{"compound": "polar orthorhombic (Pca21) ZrO2 with Ga on 6.25% of the cation sites and compensating vacancies on 1.56% of the O sites", "system": "(111) film at -1% biaxial strain, one quasi-random Zr30Ga2O63 cell, uniform polarization reversal with oxygen crossing the cation planes, through Pbcm", "method": "r2SCAN+rVV10", "remark": "not checked against measurements; the polar phase is strongly distorted", "ferroelectric switching barrier [meV per formula unit]": 117.0, "E_reversed − E_initial (dopants fixed in place) [meV per formula unit]": 8.4, "c-axis spontaneous polarization, half the polarization change on switching [μC cm⁻²]": 74.9, "spontaneous polarization Ps perpendicular to the film plane [μC cm⁻²]": 44.4}
{"compound": "monoclinic HfO₂", "system": "La_{Hf}–Cuᵢ, q = 0", "method": "r2SCAN meta-GGA", "q_Bader(Hf) for one atom 3.1 Å from the defect center [e]": 2.57, "average Bader charge of 2 O atoms 3.2 Å from the defect center [e]": -1.33, "average Bader charge of 2 O atoms 3.4 Å from the defect center [e]": -1.32, "q_Bader(O) for one atom 3.7 Å from the defect center [e]": -1.37, "q_Bader(O) for one atom 3.8 Å from the defect center [e]": -1.34, "q_Bader(O) for one atom 4.2 Å from the defect center [e]": -1.35}
{"compound": "the reaction CH3OH* → CH3O* + H* on Rh(211) precovered with 1.7 (Cp) per nm²", "system": "1.78 nm² cell", "method": "r2SCAN+rVV10//rev-vdW-DF2", "remark": "the same calculation in rev-vdW-DF2 missed its lab check on clean surfaces' barriers; the search may have missed a lower arrangement of the layer; the slab's lower magnetic state isn't used; the clean surface's cell may differ in width", "transition-state energy relative to that on the clean surface, both referenced to the gas phase [eV]": 0.15}
{"compound": "the gas-phase ligand exchange Pt(acac)2 + Al(CH3)2Cl → Pt(acac)Cl + Al(acac)(CH3)2", "system": "acac: acetylacetonate", "method": "PW6B95-D3(BJ)//ωB97X-D3(BJ)", "remark": "not checked against measurements", "ΔrH(298 K) [kJ mol⁻¹]": 15.3}
{"compound": "(101)-oriented α-cristobalite SiO₂ with 4.9 single surface silanol groups per square nanometer", "system": "etch step (*NH)SiF(CH3)2 + HCl(g) → *NH2 + SiClF(CH3)2(g) (HCl breaking the last Si-N back bond), in-plane cell area of 1.63 nm²", "method": "transition-state theory on rev-vdW-DF2//r2SCAN+rVV10", "remark": "r2SCAN+rVV10 missed its lab check on barriers; a higher saddle may lie on the way; the saddle covers only a later part of the step", "log₁₀[r(1 Torr, 25 °C)/s⁻¹] for reaction from the gas phase (r per free site)": -2.4, "log₁₀[r(1 Torr, 250 °C)/s⁻¹] for reaction from the gas phase (r per free site)": -0.6, "log₁₀[r(1 Torr, 600 °C)/s⁻¹] for reaction from the gas phase (r per free site)": 0.5, "log10 k (k in s⁻¹, reaction from the adsorbed state, 25 °C)": -0.4, "log10 k (k in s⁻¹, reaction from the adsorbed state, 250 °C)": 4.9, "log10 k (k in s⁻¹, reaction from the adsorbed state, 600 °C)": 7.7}
{"compound": "MoS₂/Ga₂S₃ heterobilayer with polar α-In₂Se₃-type Ga₂S₃", "system": "√3×√3 polar layer rotated 30° and strained to the 2×2 MoS₂ lattice, octahedrally coordinated side toward the overlayer, polarization away from it", "method": "optB86b-vdW", "remark": "not checked against measurements; this method probably binds layers somewhat too strongly", "interlayer binding energy per unit area [meV Å⁻²]": 18.93}
{"compound": "W(110)/m-HfO₂(010)/W(110) MIM structure with 5.6 added oxygen atoms per nm²", "system": "O atom (bonded to 2 W at 2.04 to 2.11 Å and 1 Hf at 2.05 Å; 3.6 Å from the defect's centre; 1.6 Å into the monoclinic HfO2(010) from the electrode's outer plane) at H on O's site (1.8 Å into the monoclinic HfO2(010) from the electrode's outer plane) in a stack", "method": "LAK ΔSCF on r2SCAN geometries", "remark": "atoms' shifts narrowly missed their lab check; one small model of the interface; includes a wider rearrangement of the stack", "defect-induced shift in the O 1s binding energy of the same atom [eV]": -1.08}
{"compound": "nitrided SiO₂ film on the Si(001) substrate", "system": "O atom (bonded to 2 Si at 1.61 to 1.65 Å with an angle of 148°; 1.9 Å from the defect's centre; 0.3 Å into the amorphous SiO2 from the interface) at a regular Si-Si bond with added H and OH (charge 0; 1.0 Å into the Si from the interface) in a stack", "method": "PBEsol ΔSCF on HSE06 geometries", "remark": "atoms' shifts narrowly missed their lab check; one small model of the interface", "O 1s XPS peak shift toward higher binding energy from the average position inside the amorphous SiO₂ before the defect is introduced [eV]": -0.64, "initial-state term of the O 1s XPS chemical shift, measured from the mean peak position within the amorphous SiO₂ layer of the model without the defect [eV]": 0.21, "final-state shift ΔEFS(O 1s) vs. the mean line inside a-SiO₂ without the defect [eV]": -0.85}
{"compound": "α-Al₂O₃", "system": "Hf_{Al}–Hf_{Al}, charge -1, spin 1/2, about Ci symmetry, nucleus: O with 3 Al at 1.83 to 2.11 Å and 1 Hf at 2.13 Å, 2.13 Å from the atom with the most spin, mean of 2 alike", "method": "HSE06 hybrid DFT", "¹⁷O HFC principal value Aii (lowest in magnitude) [MHz]": -0.58, "¹⁷O HFC principal value Aii (second largest in magnitude) [MHz]": -1.12, "largest-magnitude principal value of the ¹⁷O hyperfine tensor [MHz]": -13.6, "core contribution to the ¹⁷O Fermi contact term [MHz]": 2.47}
{"compound": "intermetallic NiAl", "space_group": "Pm3̄m", "system": "vacancy-mediated migration of Y, Al-site species + V_Al pair, chemical-potential range cut off by elemental precipitation or spontaneous vacancies, stability against other compounds not imposed", "method": "PBEsol on r2SCAN geometries", "remark": "the same calculation in r2SCAN missed its lab check; diffusion in real samples may be far faster", "Ni-rich activation energy for diffusion via equilibrium vacancies [eV]": 2.45, "Al-rich activation energy for diffusion via equilibrium vacancies [eV]": 3.57}
{"compound": "a shorted capacitor of polar (Pca21) Hf0.5Zr0.5O2 (001) between Ta-ended TaN(111) electrodes", "system": "8 cation planes thick, ordered alloy, rock-salt TaN strained to fit the film, abrupt single-domain model, polarization counted from cubic fluorite, with 1/2 O removed and 1/2 F added for each outermost cation at its top interface, polarized toward the top interface", "method": "r2SCAN+rVV10", "remark": "the same calculation in HSE06 missed its lab check; an electrode reconstructed", "n-type SBH (polarization away from the interface) [eV]": 0.85, "electron injection barrier at the electrode to which the polarization points [eV]": 1.58, "hole SBH at the interface on the tail side of the polarization vector [eV]": 3.76, "hole barrier height for polarization directed toward the interface [eV]": 3.04}
{"compound": "one extra H2O molecule (intact or dissociated into two OH groups) in amorphous In-Ga-Zn-O (In:Ga:Zn = 1:4:1)", "system": "charge 0, as two hydroxyls, with O bonded to Zn at 2.01 Å, Zn at 2.08 Å, In at 2.17 Å, and O bonded to Ga at 1.98 Å, Ga at 1.98 Å", "method": "r2SCAN meta-GGA", "remark": "a learned potential made the glass", "highest harmonic vibrational frequency of the defect atoms (host fixed) [1/cm]": 3563, "average Bader charge of those O atoms [e]": -1.27}
{"compound": "Ga₃AlP₄ (gallium aluminum phosphide)", "space_group": "P4̄3m", "system": "Bi_{P} defect, ordered alloy, elemental reference states for all atomic chemical potentials", "method": "rev-vdW-DF2 with HSE06 band edges", "remark": "not checked against measurements", "formation energy (EF = Eg/2) [eV]": 1.96, "favoured charge state with the Fermi energy at the middle of the band gap [e]": 0.00}
{"compound": "HO₂⁻-mediated scission of Ti-N in TiF₃-NH₂ (oxidised-surface cluster model of Ti nitride) in water, without breaking the O-O bond of HO₂⁻", "system": "explicit solvation by 3 extra H2O, etchant conc. 1 M, alternate mechanism to the lowest found, via initial addition of the new ligand to the metal", "method": "PBE0-D3(BJ)/SMD//B3LYP-D4", "remark": "this method missed its lab check; the metal has fewer neighbors than in many solids, so may react far more easily than its film; the metal may hold too few waters; ωB97M-V's barriers on metals are below measured ones", "Gibbs free energy barrier at 25 °C (largest rise from the reactants or any preceding minimum) [kJ mol⁻¹]": 37.4}
{"compound": "ZnTe", "space_group": "F-43m", "system": "Al on Zn's site next to P on Te's site, charge 0, C3v symmetry, atom: the defect's P, with 1 Al and 3 Zn as neighbours", "method": "r2SCAN meta-GGA", "remark": "the defect has a further local mode, which wasn't calculated; further local modes may be missing", "single-atom spring constant k_max along the stiffest direction with all other atoms clamped [eV/Å²]": 11.6, "second-largest eigenvalue of the single-atom Hessian (all other atoms frozen) [eV/Å²]": 10.0, "self-force constant along the softest principal axis with the rest of the lattice frozen [eV/Å²]": 9.99}
{"compound": "GaN(101̄0) (clean surface)", "system": "surface Ga atom (bonded to 3 N, and to O of the adsorbate; level with the adsorbate-free surface's top heavy atom; Ga-N 1.87 to 1.95 Å, Ga-adsorbate O 2.16 Å) beside intact adsorbed CO2, θ = 1.01 nm⁻²", "method": "PBEsol ΔSCF on r2SCAN+rVV10 geometries", "remark": "its lab check passed, but had no case like this; its calibration, in a metal, may not carry over", "Ga 2p3/2 binding energy (referenced to the vacuum level of the adsorbate-free surface, calibrated to one measured line) [eV]": 1122.00}